{"formula": "Ba3Ir(CN)3", "sg": "P63/m", "xc": "r2SCAN", "effective hole mass mh* along the direction of largest mass [m0]": 3.38, "separation ΔE between the top valence band and the next lower band at the hole band edge [eV]": 0.00, "minimum splitting between the top two valence bands near the VBM [eV]": 0.00, "splitting between the spin-up and spin-down valence band maxima [eV]": 0.00}
{"formula": "Mg2Te3O8", "sg": "C2/c", "xc": "r2SCAN", "effective hole mass mh* along the direction of largest mass [m0]": 4.46, "separation ΔE between the top valence band and the next lower band at the hole band edge [eV]": 0.36, "minimum splitting between the top two valence bands near the VBM [eV]": 0.12, "splitting between the spin-up and spin-down valence band maxima [eV]": 0.00}
{"formula": "WSb14O24", "sg": "P1", "xc": "a calculation of effective masses (r²SCAN on HSE06's structure, without spin-orbit coupling)", "remark": "or more", "effective hole mass mh* along the direction of largest mass [m0]": 50}
{"formula": "orthorhombic barium indium oxide", "xc": "a calculation of effective masses (r²SCAN on HSE06's structure, without spin-orbit coupling)", "remark": "or more", "effective hole mass mh* along the direction of largest mass [m0]": 50}